formula & symmetry & case & functional & result \\
\hline
SrAl3 & Cmcm & interstitial H (H_i) & r²SCAN & binding energy of one added H atom 0.37 eV; volume that one added H atom takes up -0.4 Å³; change of the cell's net moment with one H atom added 0.00 μB \\
La3Cu4Pb4 & Immm & (011) surface & PET-MAD & transition-state energy for splitting H2 by a learned potential, which relaxed the structures 0.36 eV; adsorption energy of whole H2 by a learned potential, which relaxed the structures -0.17 eV; energy of H2's fragments side by side by a learned potential, which relaxed the structures 0.04 eV \\
RbPbSnTe2Cl & Pmn21 & - & HSE06 & computed least direct gap 1.10 eV; density 5.52 g/cm³; energy above competing phases 20 meV/atom \\
Co3BeGa2 & P-3m1 & - & GGA-PBE & density 8.20 g/cm³; energy above competing phases 8 meV/atom; cohesive energy 4.27 eV/atom; states at Fermi level 0.33 per eV per atom \\
Sr3ThN3 & Pm-3m & - & r²SCAN & computed band gap 0.00 eV \\
BeUO4 & Cmcm & compare: mixture & GGA-PBEsol & volume in PBEsol 12.22 Å³ per atom; formation energy in PBEsol -2.872 eV per atom \\
Th2H(NH2)N2 & Cm & - & r²SCAN+rVV10 & magnetic moment 0.00 μB per atom \\
SrPd3S4 & Pm-3n & - & r²SCAN+rVV10 & formation energy -0.93 eV per atom \\
Sc2NCl2 & R-3m & - & r²SCAN+rVV10 & volume 17.0 Å³ per atom \\
dizinc pyrophosphate & P21/c & - & r²SCAN & magnetic moment 0.00 μB per atom \\
La3Cu4Ge4 & Immm & - & r²SCAN & formation energy -0.64 eV per atom \\
aluminium orthovanadate & R32 & - & r²SCAN+rVV10 & formation energy -2.77 eV per atom \\
GaN: GaN with 1 C added and 2 N removed, in charge state −1, structure c7589c & - & - & PBEsol & energy from the start -4.31 eV \\
TiGeSi & Fdd2 & interstitial O (O_i) & r²SCAN & binding energy of one added O atom 1.63 eV; volume that one added O atom takes up 13.5 Å³; change of the cell's net moment with one O atom added 0.00 μB \\
ThSnI6 & P-31c & - & r²SCAN+rVV10 & density 5.15 g/cm³; energy above competing phases 1 meV/atom; cohesive energy 3.39 eV/atom \\
LuSc3N4 & R-3m & - & r²SCAN & computed band gap 0.24 eV \\